First-principles data

According to r²SCAN, BeCd2Se3 in Cc, monoclinic has a conduction-band effective mass of 0.15 m_0. According to r2SCAN+rVV10, ZnTiO3 in Cmc21 (remark: doubtful) has a conduction-band effective mass of 2.32 m_0. At the BLYP level, ordered Cd0.5Zn1.5SnO4 in R-3m, rhombohedral shows a conduction-band effective mass of 0.18 m_0. At the r²SCAN level, F6PbTi in Fm-3m, cubic (remark: doubtful) shows a conduction-band effective mass of 4.97 m_0. At the rVV10 level, AlSbSe3 in R3m, rhombohedral shows a conduction-band effective mass of 0.27 m_0. According to BEEF-vdW, Cu4HfTe4 in I-42m has a conduction-band effective mass of 0.53 m_0. At the DFT-LDA level, Ca3F2Si in Cmcm, orthorhombic shows a conduction-band effective mass of 0.54 m_0. At the r2SCAN+D3(BJ) level, Ba4Se3Te in I4/mmm (remark: doubtful) shows a conduction-band effective mass of 0.40 m_0. According to PBEsol+U+D3(BJ), CuK5O4 in C2/m, monoclinic (remark: doubtful) has a conduction-band effective mass of 7.04 m_0. According to r²SCAN, NiCd3O4 in Pmmm (remark: doubtful: the gap is so narrow that the bands may be inverted) has a conduction-band effective mass of 0.18 m_0. According to WC, Ba2FeH6 in Fm-3m, cubic (remark: doubtful) has a conduction-band effective mass of 1.20 m_0. According to r²SCAN, ordered CdS0.6Te0.4 in R3m, rhombohedral (remark: doubtful: the gap is so narrow that the bands may be inverted) has a conduction-band effective mass of 0.10 m_0. According to GGA-PBEsol, AlAs6Ga4Sc in P3m1, trigonal (remark: doubtful) has a conduction-band effective mass of 0.07 m_0. At the r2SCAN+D3(BJ) level, In2La2O2SSe3 in Pmc21, orthorhombic shows a conduction-band effective mass of 0.36 m_0. At the HSE06+D3(BJ) level, BrScTe in C2/m, monoclinic shows a conduction-band effective mass of 0.91 m_0. At the MS0 level, SnGe2O6 in Ima2 shows a conduction-band effective mass of 0.33 m_0. At the DFT-LDA level, Rb2TiBrCl5 in I4mm (remark: doubtful) shows a conduction-band effective mass of 2.17 m_0. At the r²SCAN level, As4BeGe2Mg in I-4, tetragonal shows a conduction-band effective mass of 0.21 m_0. According to r²SCAN, Ni4Sb4Ti2Zr in I-42m, tetragonal has a conduction-band effective mass of 1.30 m_0. At the r²SCAN level, ordered CsBa0.75Sr0.25Bi in I-42m, tetragonal shows a conduction-band effective mass of 0.23 m_0. According to WC, ordered BaZn1.5Cd0.5O3 in C2, monoclinic has a conduction-band effective mass of 0.27 m_0. According to DFT-LDA, ordered Ag2HgSiTe2.5Se1.5 in P1, triclinic has a conduction-band effective mass of 0.10 m_0. According to r2SCAN+rVV10, LiPbBr3 in P21/m has a conduction-band effective mass of 0.62 m_0. According to r²SCAN, NaLaIn2Cl6 in R3 (remark: doubtful: two programs disagree under PBEsol) has a conduction-band effective mass of 7.33 m_0. At the SCAN+rVV10 level, CdCl6RhTl in P312, trigonal shows a conduction-band effective mass of 1.10 m_0. According to GGA-PBEsol, ordered Mg0.5Zn0.5BeS2 in P-42m, tetragonal has a conduction-band effective mass of 0.53 m_0. At the MS1 level, BeBr3Cs in Cmc21, orthorhombic shows a conduction-band effective mass of 0.40 m_0. According to GGA-PBEsol, Al4Ga2InP7 in Cm, monoclinic (remark: doubtful) has a conduction-band effective mass of 0.35 m_0. According to r²SCAN, ordered SrAs0.25P2.75 in P1, triclinic (remark: doubtful) has a conduction-band effective mass of 1.37 m_0. According to HLE16, CdO6SeSn in P312, trigonal has a conduction-band effective mass of 0.37 m_0. At the GGA-PBEsol level, Br6LuRb3 in R-3, rhombohedral shows a conduction-band effective mass of 0.37 m_0. At the GGA-PBEsol level, half-Heusler PbPtZr shows a conduction-band effective mass of 0.78 m_0.